Simulation summary

Task: estimate the r2SCAN result for Ni3Al5 (space group C2/m) (-3% (001) biaxial strain).
Answer: longest center-to-vertex distance in the Ni coordination polyhedron 2.889 Å and strain perpendicular to the (001) plane 3.422 %

Q: What does r2SCAN give for FePtNi4 (space group Cmmm)?
A: The longest center-to-vertex distance in the Ni coordination polyhedron is 2.581 Å.

Task: estimate the r2SCAN result for ordered YNi4Si0.5Ge0.5 (space group Immm).
Answer: longest center-to-vertex distance in the Ni coordination polyhedron 2.901 Å

Task: estimate the r2SCAN result for LaNiO3 (space group Imma) (-1.5% biaxial strain in the (001) plane).
Answer: longest center-to-vertex distance in the Ni coordination polyhedron 1.928 Å and strain perpendicular to the (001) plane 1.454 %

Task: estimate the PBEsol result for CoNi2Cu3Al6 (space group Pm) (+1.5% biaxial strain in the (001) plane).
Answer: longest center-to-vertex distance in the Ni coordination polyhedron 2.533 Å and strain perpendicular to the (001) plane -1.484 %

Task: estimate the PBEsol result for Co2Ni3Pd3 (space group P2/m) (uniaxial [010] strain of +1%).
Answer: longest center-to-vertex distance in the Ni coordination polyhedron 2.746 Å and average transverse strain -0.322 %

Task: estimate the r2SCAN+rVV10 result for MnNiSeS (space group Pmm2) (+1% uniaxial strain along [010]).
Answer: longest center-to-vertex distance in the Ni coordination polyhedron 2.561 Å and average transverse strain -0.345 %

Task: estimate the r2SCAN result for NiPtTe10 (space group C2/m) (+2% biaxial strain in the (001) plane).
Answer: longest center-to-vertex distance in the Ni coordination polyhedron 2.682 Å and strain perpendicular to the (001) plane -1.374 %

Task: estimate the PBEsol result for Sc2MnNi3 (space group Cmmm).
Answer: longest center-to-vertex distance in the Ni coordination polyhedron 3.200 Å

Q: What does r2SCAN give for NiWO4 (space group P2/c) (6 GPa)?
A: The longest center-to-vertex distance in the Ni coordination polyhedron is 2.033 Å and the relative change in volume ΔV/V_0 is -3.127 %.

Task: estimate the r2SCAN result for VNi5 (space group Cmmm) (uniaxial [001] strain of +1.5%).
Answer: longest center-to-vertex distance in the Ni coordination polyhedron 2.511 Å and average transverse strain -0.540 %

Q: What does r2SCAN give for MgHf4TiNi6 (space group Imm2)?
A: The longest center-to-vertex distance in the Ni coordination polyhedron is 3.212 Å.

Q: What does r2SCAN give for NiAgCu2 (space group P2/m) (+2% (100) biaxial strain)?
A: The longest center-to-vertex distance in the Ni coordination polyhedron is 2.721 Å and the strain perpendicular to the (100) plane is -1.573 %.

Task: estimate the PBEsol result for Fe4PtNi (space group Cmmm) (-0.8% (001) biaxial strain).
Answer: longest center-to-vertex distance in the Ni coordination polyhedron 2.598 Å and strain perpendicular to the (001) plane 1.288 %

Task: estimate the r2SCAN result for Sc2Ni2Zn (space group Immm).
Answer: longest center-to-vertex distance in the Ni coordination polyhedron 2.805 Å

Task: estimate the r2SCAN result for PdPtNi4B2 (space group Amm2) (+1.6% (001) biaxial strain).
Answer: longest center-to-vertex distance in the Ni coordination polyhedron 2.061 Å and strain perpendicular to the (001) plane -1.783 %

Task: estimate the r2SCAN result for Ni3Ag6InSb (space group Cm) (uniaxial [010] strain of +0.5%).
Answer: longest center-to-vertex distance in the Ni coordination polyhedron 3.011 Å

Task: estimate the r2SCAN result for NbW3Ni4Ge4 (space group Pm) (-0.75% (001) biaxial strain).
Answer: longest center-to-vertex distance in the Ni coordination polyhedron 2.359 Å and strain perpendicular to the (001) plane 0.767 %

Q: What does PBEsol give for NbFeIrNi (space group Pmmm) (-4.5% biaxial strain in the (001) plane)?
A: The longest center-to-vertex distance in the Ni coordination polyhedron is 2.653 Å and the strain perpendicular to the (001) plane is 4.281 %.

Q: What does r2SCAN give for Ru2CoNiSi4 (space group Cmmm) (+0.5% (010) biaxial strain)?
A: The longest center-to-vertex distance in the Ni coordination polyhedron is 2.471 Å and the strain perpendicular to the (010) plane is -0.691 %.

Q: What does r2SCAN give for RhNiAgIn3 (space group Amm2) (-1% (001) biaxial strain)?
A: The longest center-to-vertex distance in the Ni coordination polyhedron is 2.785 Å and the strain perpendicular to the (001) plane is 1.008 %.

Q: What does r2SCAN give for Ni2Pd4Ge3 (space group Amm2) (+2% biaxial strain in the (001) plane)?
A: The longest center-to-vertex distance in the Ni coordination polyhedron is 3.234 Å.

Q: What does r2SCAN give for Hf2ZrNi4Si4 (space group Immm)?
A: The longest center-to-vertex distance in the Ni coordination polyhedron is 2.780 Å.

Task: estimate the PBEsol result for NiRh7Pd2 (space group C2) (-0.8% (001) biaxial strain).
Answer: longest center-to-vertex distance in the Ni coordination polyhedron 2.674 Å and strain perpendicular to the (001) plane 0.513 %